DFT results

Within DFT (PBEsol), an Al_Au center in L12-ordered Au₃Cu (1 of 24 replaced) is found to have a D(E) averaged from about 0.4 eV below to about 0.4 eV above EF of 0.310 states/eV per atom.
monoclinic Zr₃TiCo₄Ge₄ [Cm, no. 8] was studied in r2SCAN+rVV10, where its D(E) averaged from about 0.4 eV below to about 0.4 eV above EF equals 0.741 states/eV per atom and its mixing energy relative to TiCoGe and ZrCoGe in the P63mc structure equals 3.869 meV atom⁻¹.
Within GFN1-xTB (tight binding), trigonal SnSi₁₅ [P3m1, no. 156] is found to have a D(E) averaged from about 0.4 eV below to about 0.4 eV above EF of 0.131 states/eV per atom.
A neutral V_La center (14-fold site) in tetragonal Mg₃La₄Ag [P4/mmm, no. 123] (32 atoms per supercell) was studied in DFT (PBEsol), where its D(E) averaged from about 0.4 eV below to about 0.4 eV above EF equals 1.048 states/eV per atom.
cubic PtCu [Pm3̄m, no. 221] was studied in DFT-LDA (remark: doubtful: the average over energy may be far from the value at the Fermi level itself, and can even change the other way), where its D(E) averaged from about 0.4 eV below to about 0.4 eV above EF equals 1.179 states/eV per atom.
Within HSE06 hybrid DFT, a Mo_Ta center in orthorhombic TaFeSi [Pnma, no. 62] (1 of 8 replaced) is found to have a D(E) averaged from about 0.4 eV below to about 0.4 eV above EF of 0.338 states/eV per atom.
Within TM, orthorhombic BaRu₂Sb₂ [Fmmm, no. 69] is found to have a D(E) averaged from about 0.4 eV below to about 0.4 eV above EF of 0.457 states/eV per atom.
A neutral Cu-on-Si antisite (next to 4 Cu and 4 Zr) in ZrNbCu2Si4 [P4mm] (32-atom cell) was studied in DFT (PBEsol), where its D(E) averaged from about 0.4 eV below to about 0.4 eV above EF equals 0.352 states/eV per atom.
A Ti_Hf center (6-fold site) in tetragonal Hf₅Si₄ [P4₁2₁2, no. 92] (1 of 20 replaced) was studied in DFT (PBEsol), where its D(E) averaged from about 0.4 eV below to about 0.4 eV above EF equals 0.508 states/eV per atom.
A neutral Ag_Ti center (site 1 of 2) in trigonal Ti₃AgS₆ [P3̄1c, no. 163] (40 atoms per supercell) was studied in BEEF-vdW, where its D(E) averaged from about 0.4 eV below to about 0.4 eV above EF equals 0.483 states/eV per atom.
Within DFT (PBEsol), an Ag_Pt center (next to 3 Co, 7 Ni and 2 Pt) in monoclinic Co₂Pt₃Ni₄ [C2/m, no. 12] (1 of 12 replaced) is found to have a D(E) averaged from about 0.4 eV below to about 0.4 eV above EF of 1.211 states/eV per atom, a spin polarisation near the Fermi level of -54.50 %, a total magnetic moment per cell of 29.44 μB and a largest on-site spin moment of 1.885 μB.
Within HISS, a neutral Pd interstitial in Ba2Pd3AuSn4 [P-4m2] (30-atom cell) is found to have a D(E) averaged from about 0.4 eV below to about 0.4 eV above EF of 0.393 states/eV per atom.